{"compound": "strontium lead sulfide Sr₄PbS₅", "space_group": "I4/mmm", "system": "oxygen replacing sulfur (next to 6 Sr), 1 in 25", "method": "LDA", "remark": "doubtful: it includes the strain energy of another functional's geometry", "ΔE_sub [eV]": -0.59}
{"compound": "La3Ni7Cu2", "space_group": "C2/m", "system": "Ag substituting for Ni (6-fold site), 1 in 21", "method": "vdW-DF", "remark": "doubtful: it includes the strain energy of another functional's geometry", "ΔE_sub [eV]": 0.67}
{"compound": "gallium telluride Ga₂Te₅", "space_group": "Cmc2₁", "system": "2D sheet, 1 layer", "method": "HSE06+D3", "⟨d_NN⟩ [angstrom]": 2.657, "out-of-plane distance between the outermost atoms [angstrom]": 4.028, "a-axis lattice constant [angstrom]": 4.149, "b [angstrom]": 16.20}
{"compound": "La-Mn-In compound LaMnIn₅", "space_group": "P4/mmm", "system": "mercury replacing indium (12-fold site), 1 in 20", "method": "WC", "electronic DOS in a window of about ±0.4 eV centered on the Fermi energy [states/eV per atom]": 0.582, "spin polarisation of the electronic states near the Fermi level [%]": -28.96, "net μ_spin per cell [Bohr magnetons]": 11.16, "maximum local spin moment [Bohr magnetons]": 3.062}
{"compound": "AsBeGeP", "space_group": "I2₁2₁2₁", "system": "neutral vacancy on the phosphorus sublattice, 64-atom cell, from the pure elements", "method": "PBEsol", "ΔE_f [eV]": 2.67}
{"compound": "titanium tantalum niobium carbide Ti₂TaNbC₄", "space_group": "P4mm", "system": "(110) facet, 6.6 Å film", "method": "r²SCAN", "⟨d_NN⟩ [angstrom]": 2.126, "slab thickness between the outermost nuclei [angstrom]": 4.571, "minimum nearest-neighbour distance [angstrom]": 2.076}
{"compound": "ClH₂HoO₂", "space_group": "P2₁/m", "method": "HSE06", "maximum local spin moment [Bohr magnetons]": 3.965}
{"compound": "Fe4Al3Ge", "space_group": "P4/mmm", "method": "r²SCAN", "remark": "doubtful: the cells may be in different spin or electronic states, so their differences needn't come from the stated change", "electronic DOS in a window of about ±0.4 eV centered on the Fermi energy [states/eV per atom]": 0.888, "spin polarisation of the electronic states near the Fermi level [%]": -49.80, "maximum local spin moment [Bohr magnetons]": 1.012}
{"compound": "gamma-AlTi", "space_group": "P4/mmm", "system": "manganese replacing aluminum, 1 in 16", "method": "SevenNet-l3i5 (machine-learned potential)", "ΔE_sub [eV]": 0.95}
{"compound": "Ti7MoCN3", "space_group": "Cm", "system": "neutral Mo interstitial, 36-atom cell, from the pure elements", "method": "r²SCAN", "ΔE_f [eV]": 4.01}
{"compound": "TiIrSi", "space_group": "Pnma", "method": "HSE06", "formation energy from the elements [eV/atom]": -1.15}
{"compound": "manganese rhodium phosphide MnRhP", "space_group": "P31m", "system": "ruthenium replacing rhodium, 1 in 9", "method": "LDA", "electronic DOS in a window of about ±0.4 eV centered on the Fermi energy [states/eV per atom]": 0.699, "spin polarisation of the electronic states near the Fermi level [%]": -24.32, "net μ_spin per cell [Bohr magnetons]": 27.18, "maximum local spin moment [Bohr magnetons]": 2.979}
{"compound": "ordered Cs₀.₅Na₂.₅Bi", "space_group": "P3m1", "method": "PBEsol", "mean atomic volume [Å3/atom]": 36.3}
{"compound": "AsClTe", "space_group": "P6₃mc", "method": "HSE06+D3(BJ)", "theoretical direct gap E_g,dir [eV]": 1.648, "hole effective mass (harmonic mean over directions) [mₑ]": 0.705}
{"compound": "Ba2TiO4", "space_group": "P21/c", "system": "H substituting for O (site 1 of 4), 1 in 16", "method": "HSE06", "theoretical maximum gap around the Fermi energy [eV]": 3.481, "theoretical HOMO-LUMO gap [eV]": 2.027, "net μ_spin per cell [Bohr magnetons]": 1, "maximum local spin moment [Bohr magnetons]": 0.461}
{"compound": "RbAgO2", "space_group": "Pmmm", "system": "neutral Ag interstitial, 32-atom cell", "method": "r2SCAN+rVV10", "theoretical maximum gap around the Fermi energy [eV]": 0.522, "theoretical HOMO-LUMO gap [eV]": 0.000}
{"compound": "Rh-Co-Pt compound RhCo₆Pt", "space_group": "P4/mmm", "method": "PBEsol", "electronic DOS in a window of about ±0.4 eV centered on the Fermi energy [states/eV per atom]": 1.271, "spin polarisation of the electronic states near the Fermi level [%]": -42.89, "maximum local spin moment [Bohr magnetons]": 1.752}
{"compound": "Mg3HgO2S2", "space_group": "C2", "method": "PBEsol", "bulk modulus K [GPa]": 79}
{"compound": "ScAu3", "space_group": "Pmmn", "system": "(001) surface, 5.0 Å film", "method": "HSE06", "remark": "doubtful", "electronic DOS in a window of about ±0.2 eV centered on the Fermi energy [states/eV per atom]": 0.285}
{"compound": "Rh-Au-Cu compound RhAuCu₄", "space_group": "F4̄3m", "system": "neutral vacancy on the gold sublattice, 24-atom cell, from the pure elements", "method": "r²SCAN", "ΔE_f [eV]": 2.03}
{"compound": "ZrTiPd", "space_group": "P4/mmm", "system": "(101) surface, 12.2 Å film", "method": "MVS", "work function φ [eV]": 3.16}
{"compound": "SbSc₅Se₄", "space_group": "Immm", "method": "HSE06", "theoretical bandgap [eV]": 0.00}
{"compound": "strontium indium phosphide SrInP", "space_group": "Pnma", "system": "(100) facet, 14.8 Å film", "method": "r²SCAN", "work function φ [eV]": 4.05}
{"compound": "yttrium scandium telluride YScTe", "space_group": "P4/nmm", "system": "(100) facet, 12.6 Å film", "method": "r²SCAN", "surface energy σ [J m-2]": 0.90}